First-principles data

crystal & space group & system & method & result \\
\hline
Ga3As2Sb & P63mc & on the lattice of Al3As2Sb & r2SCAN meta-GGA & mean distance to the nearest neighbour 2.496 Å; mean distance from the Ga site to its 4 nearest neighbours 2.533 Å \\
ordered Cd$_{1.5}$Hg$_{0.5}$MnTe$_3$ & P3m1, No. 156 & on the lattice of Cd3HgZn2Te6 & HSE06 hybrid DFT & mean distance to the nearest neighbour 2.770 Å; mean distance from the Mn site to its 4 nearest neighbours 2.748 Å \\
Br$_6$Li$_2$NaSb & R$\bar{3}$, No. 148 & on the lattice of NaLi2AsBr6 & r2SCAN meta-GGA & mean distance to the nearest neighbour 2.698 Å; mean distance from the Sb site to its 6 nearest neighbours 2.799 Å \\
F$_6$KTa & R$\bar{3}$, No. 148 & on the lattice of TlTaF6 & DFT (PBEsol) & mean distance to the nearest neighbour 2.022 Å; mean distance from the K site to its 6 nearest neighbours 2.790 Å \\